- cubic indium monophosphide (F-43m, No. 216), complex formed by an interstitial hydrogen atom and an oxygen atom occupying a phosphorus lattice site (H(i)–O(P)), charge +1, spin 1/2, about C3v symmetry, nucleus: In with 4 P at 2.55 to 2.56 Å, 6.19 Å from the atom with the most spin, mean of 3 alike: r2SCAN on HSE06 geometries (remark: this charge is never the stable one; the isotropic part lacks core polarization; in a test radical the isotropic part was over 25% off the all-electron value) ¹¹⁵In isotropic hyperfine constant 93.0 MHz, axial hyperfine parameter b for indium-115 (with A∥ = a + 2b) 6.71 MHz
- bixbyite diindium trioxide (Ia-3, No. 206), iridium atom occupying an indium lattice site (Ir(In)), charge +3, spin 3/2, on the In site with 6 O at a mean 2.18 Å, about S6 symmetry, nucleus: In with 6 O at 2.16 to 2.24 Å, 5.08 Å from the atom with the most spin, mean of 6 alike: DD-PBE0 on HSE06 geometries (remark: the isotropic part lacks core polarization) ¹¹⁵In isotropic hyperfine constant -3.85 MHz, axial hyperfine parameter b for indium-115 (with A∥ = a + 2b) 0.10 MHz
- indium gallium zinc oxide (P2/m, No. 10), rhenium atom occupying a gallium lattice site (Re(Ga)), Ga and Zn ordered in rows, charge +2, spin 1, about Cs symmetry, nucleus: In with 6 O at 2.13 to 2.25 Å, 3.69 Å from the atom with the most spin, mean of 2 alike: PBEsol on HSE06 geometries (remark: the isotropic part lacks core polarization) ¹¹⁵In isotropic hyperfine constant 63.7 MHz, axial hyperfine parameter b for indium-115 (with A∥ = a + 2b) 2.52 MHz